Simulation summary

RPBE//rev-vdW-DF2 gives MoO2Cl* → MoOCl* + O* on the Si-terminated (10-11) surface of hexagonal MoSi2 (remark: only an estimate, as no saddle converged) an activation barrier from the adsorbed reactant of 0.67 eV.
HSE06 ΔSCF on r2SCAN+rVV10 geometries gives a Si atom (bonded to N and 3 C; one of 4 alike) of gaseous bis(bis(trimethylsilyl)amido)germanium (Ge(hmds)2) (isolated, in vacuum) a core-level Si 2p3/2 binding energy (from the vacuum level, calibrated to one measured line) of 105.73 eV and a core-level Si 2p3/2 binding-energy shift (relative to Si bonded to 4 H in gaseous SiH4) of -1.37 eV.
transition-state theory with Eckart tunneling on ωB97M-V//ωB97X-D3(BJ) predicts that the gas-phase reaction Al(CH3CH(CH3)O)(CH3)2 + Si(OCH3)(OSiH3)3 → Al(OSi(OSiH3)3)(CH3CH(CH3)O)(CH3) + C2H6 (second reactant: a molecular model of a methoxy group; surface modeled: silica) (remark: not checked against measurements) has a log10 of the rate constant in cm³ molecule⁻¹ s⁻¹ (100 °C, high-pressure limit) of -40.8, a log10 of the rate constant in cm³ molecule⁻¹ s⁻¹ (200 °C, high-pressure limit) of -36.1, a log10 of the rate constant in cm³ molecule⁻¹ s⁻¹ (300 °C, high-pressure limit) of -33.0 and a log10 of the rate constant in cm³ molecule⁻¹ s⁻¹ (400 °C, high-pressure limit) of -30.7.
r2SCAN-D4/SMD//B3LYP-D4 gives the aqueous cleavage of the Si-Ge bond of Si(OH)3-GeH3 (a cluster model of SiGe) by HF2⁻ (3 further explicit waters, etchant at 1 mol/L, associative path) (remark: this method missed its lab check; in ωB97M-V/SMD it lies below a neighboring minimum, so is no barrier from that side) a Gibbs energy of the third transition state relative to the separated reactants (H transfer, 25 °C) of -5.6 kJ/mol.
rev-vdW-DF2 gives B2H6 adsorbed on bare Ir(111) (coverage 0.98 per nm², reacted: split into B2H3 (on Ir) and 3 × H (on Ir), 4 B-H bonds opened) a shortest bond from adsorbate B to surface Ir of 2.13 Å.
ωB97M-V/SMD//B3LYP-D4 with no outer waters gives aqueous [In(C2H6O2)(H2O)5]³⁺ (octahedral, singlet, ligand bound by 1 alcohol OH, protonated at alcohol O and coordinated alcohol O; ligand, in any protonation state: ethylene glycol) an intrinsic atomic orbital charge on In of 1.74 e, an intrinsic atomic orbital charge on the ethylene glycol ligand of 0.35 e, a mean intrinsic atomic orbital charge per water ligand of 0.18 e and an intrinsic atomic orbital charge on the most positive H of 0.451 e.
transition-state theory on optB88-vdW//r2SCAN+rVV10 predicts that the reaction Si-H* + SiH4 → Si-SiH3* + H2 on Si(110), with one H on each top Si atom (1.25 nm² cell, gas at 10 Pa) (remark: not checked against measurements) has a log10 of the rate constant of desorption of the gaseous product in s⁻¹ (250 °C) of 11.6.
LDA gives perovskite CaTiO3 with 1 Sc for Ti and 1 Ta for Ti in 8 formula units (lowest arrangement found, stress-free, space group P1, pseudocubic axes a ≤ b ≤ c) (remark: not checked against measurements; the cell is polar, so this may be a frozen ferroelectric's response; includes local shifts around the defects) an ionic polarization from formal charges of 4.2 μC/cm².
vdW-DF2 predicts that SiH3(NMe2) adsorbed on Mo(110), with half a layer of O in threefold hollows (2×1) (coverage 0.89 per nm², reacted: split into SiC2H8N (on Mo and O) and H (on Mo), 1 Si-H bond opened) (remark: not checked against measurements; other products may be lower) has a reactive adsorption energy from the gas (negative if exothermic) of -1.37 eV.
r2SCAN-D4/SMD//B3LYP-D4 predicts that Hf–O bond cleavage in Hf(OH)3-OHf(OH)3 (a cluster model of HfO2) by H2PO4⁻ in aqueous solution (plus 3 explicit H2O, etchant conc. 1 M, route beginning with attachment of the incoming group to the metal) (remark: this method missed its lab check; the metal has fewer neighbors than in many solids, so may react far more easily than its film; the metal may hold too few waters; ωB97M-V's barriers on metals are below measured ones; forms with a further bridge, which can be much lower, were left out) has a Gibbs energy barrier at 25 °C (largest rise from the reactants or any minimum reached first) of 68.2 kJ/mol and a log10 of the Eyring rate per bond in s⁻¹ (25 °C, 1 mol/L of etchant) of 0.9.
B3LYP-D4/C-PCM gives HF2⁻-induced Si–Si cleavage of SiH2(OH)-SiH2SiH3 in water (cluster model for Si) (with 3 extra explicit water molecules and 1 M etchant, via an associative route) (remark: this method missed its lab check) a Gibbs energy rise at 25 °C (between the two points that set ωB97M-V's barrier) of 80.0 kJ/mol.
HSE06-D3(BJ)//r2SCAN+rVV10 gives the reaction Cl* + H* → HCl(g) (recombinative desorption) at neighbouring atoms of two dimers in one row (Ge-Cl and Ge-H) on otherwise H-covered Si(001)-2×1, with its top two layers of Ge (2.36 nm² surface cell) (remark: r2SCAN+rVV10 missed its lab check on barriers; the saddle may be that of another motion) an activation barrier of 2.04 eV, a reverse barrier (from the adsorbed products) of 0.01 eV and an overall barrier (largest rise from any state to a later one, desorption included) of 2.41 eV.
optB88-vdW//rev-vdW-DF2 predicts that decomposition of adsorbed CHCHCCCH to adsorbed CHCHC and adsorbed CHC on Co/Si-terminated CoSi(100) (remark: the same calculation in rev-vdW-DF2 missed its lab check) has an activation barrier from the adsorbed reactant of 1.11 eV.
PBEsol + Boltzmann transport gives Ni3Sn (space group Pmmn) (with lattice parameters ordered a < b) (remark: the same calculation in r2SCAN missed its lab check) a phonon-limited resistivity at 295 K (along a) of 6.49 μΩ cm, a phonon-limited resistivity at 295 K (along b) of 8.97 μΩ cm, a phonon-limited resistivity at 295 K (along c) of 7.20 μΩ cm and a phonon-limited resistivity at 295 K (averaged over directions) of 7.42 μΩ cm.
r2SCAN+rVV10 with HSE06 band edges gives interstitial Co in 2H-tungsten(IV) sulfide (space group P6_3/mmc) (remark: a lower state may be missing) a highest stable charge of 1 e and a lowest stable charge of -1 e.
CCSD(T)//ωB97X-D3(BJ) gives the gas-phase dissociation BHCl → BH + Cl (remark: not checked against measurements) a bond dissociation energy at 0 K of 4.28 eV.